DFT results

triclinic SrV2P4O14 (P-1) | DFT (PBEsol) | maximum first-shell bond length around vanadium: 2.086 Å
orthorhombic MnVO4 (Pmn21) | DFT (PBE) | maximum first-shell bond length around vanadium: 1.997 Å